Calculated properties

We ran derived from HSE06, and from the study of self-trapping (r²SCAN, with the carrier's self-interaction removed), with any spin-orbit correction on BaLa2O4 in P1 and found that its calculated band gap, with any spin-orbit shift, less the depth of the self-trapped hole's level is 2.86 eV.
We ran r²SCAN on double perovskite Ba2ScSbO6 and found that its shear modulus is 101 GPa and its Young's modulus is 248 GPa.
We ran r²SCAN on K2La2AlNb2O10 in I4/mmm, tetragonal and found that its volume is 13.4 Å³/atom.
When Ca3MoO6 in P21/c is calculated with r²SCAN, the electronic permittivity by r2SCAN is 4.40.
When ordered AlAs0.5P0.5 (01-13) in P3m1, trigonal is calculated with r²SCAN, the surface energy is 1.04 J/m2.
We ran r²SCAN on La4Sc4PSe10Br in P1, triclinic and found that its calculated band gap is 1.68 eV.
We ran r²SCAN+rVV10 on Sr4CdCl10 in I4/m, tetragonal and found that its volume is 26.9 Å³/atom.
We ran HSE06 on Ni2Cu2Zn3Sn in I-42d, tetragonal and found that its density is 8.72 g/cm³ and its energy above competing phases is 45 meV/atom.
When Rb2Ir3O8 in C2/m, monoclinic is calculated with r²SCAN, the energy of formation is -1.11 eV/atom.
When Zn5AlV5O18(CO3) in P1, triclinic (NSP calculation) is calculated with r²SCANh, the energy of formation is -2.20 eV/atom.
When HfAl8C7 in R-3m is calculated with r²SCAN, the bulk modulus is 181 GPa.
We ran r²SCAN+rVV10 on the (3-1-21) surface of TlSbF6 in R-3 and found that its surface energy is 0.27 J/m2.
We ran HSE06 on double perovskite Ca3TeO6 and found that its calculated band gap is 5.45 eV.
When the (001) surface of KB2C4N in P1 is calculated with r²SCAN+rVV10, the surface energy is 0.38 J/m2.
When GdRh3 (01-12) in R-3m, rhombohedral is calculated with r²SCAN, the work function is 4.02 eV.
We ran r²SCAN on UFeAs in Pnma, orthorhombic (remark: the magnetic order is undecided) and found that its largest atomic moment is 1.15 μB, its magnetisation is 0.21 T and its size of the spin polarisation at Fermi level is 100 %.
We ran r²SCAN on Pd6Sn5Sb in Pmn21, orthorhombic and found that its net moment is 0.00 μB/atom.
When Mg2HgZnS4 in I-42m is calculated with HSE06, the calculated band gap is 2.80 eV.
When Ni2GeTe in P3m1, trigonal is calculated with r²SCAN, the bulk modulus is 52 GPa.
We ran RPBE on the (0001) surface of TiTa6V12WS38 in P3 (remark: relaxed again into space group P-3) and found that its adsorption energy of C by RPBE is 3.64 eV.
When Ni3(O2)4 (10-11) in R-3, rhombohedral is calculated with r²SCAN, the adsorption energy of OOH by r2SCAN is 3.80 eV.
When MgIrCu in Imma, orthorhombic is calculated with PBEsol, the volume is 14.9 Å³/atom.
We ran r²SCAN on Ni2CuGe3 in Cmmm and found that its bulk modulus is 133 GPa.
We ran G0W0 from r²SCAN (with r²SCAN's spin-orbit coupling added) on LiAc2NbO6 in P21/c, monoclinic and found that its calculated least direct gap by G0W0 with spin-orbit coupling is 5.60 eV and its calculated excess of the least direct gap over the band gap by G0W0 with spin-orbit coupling is 0.07 eV.
We ran r²SCAN on Ca2Ir2In in C2/c and found that its density is 8.59 g/cm³, its energy above competing phases is 33 meV/atom, its cohesive energy is 4.69 eV/atom and its states at Fermi level is 0.58 per eV per atom.
We ran r²SCAN on Sr16AuHf15O48 in P-1, triclinic and found that its volume is 13.6 Å³/atom.
We ran r²SCAN+rVV10 on NaCd30MoTe24Se8 in Cmm2, orthorhombic and found that its largest atomic moment is 2.01 μB, its magnetisation is 0.00 T and its lead of parallel spins over the best other order is -1 meV per magnetic atom.
We ran r²SCAN on a dilute O solute in ScHf3TaC5 in R-3m and found that its heat of solution of O on C's site is -8.81 eV, its heat of solution of O on C's site at saturation is -2.14 eV and its change of volume by one atom of O on C's site is -3.5 Å³.
When UHf3C4 in C2/m, monoclinic is calculated with r²SCAN (remark: the magnetic order is undecided), the largest atomic moment is 0.78 μB, the magnetisation is 0.00 T, the size of the spin polarisation at Fermi level is 0.00 % and the lead of parallel spins over the best other order is -3 meV per magnetic atom.
When YFe3 (0001) in R-3m, rhombohedral is calculated with r²SCAN, the work function is 2.84 eV.
We ran r²SCAN+rVV10 on Mg4CrN4Se in I-4, tetragonal and found that its net moment is 0.00 μB/atom.
We ran r²SCAN on Na2Si2O5 in Pccn, orthorhombic (remark: with most of the surface rearranged) and found that its mean surface energy of the equilibrium shape is 1.05 J/m², its share of the equilibrium shape on its main form of face is 46 %, its flatness of the equilibrium shape is 1.23, its elongation of the equilibrium shape is 1.1, its sphericity of the equilibrium shape is 0.91 and its formation energy of a 5 nm particle is -2.594 eV per atom.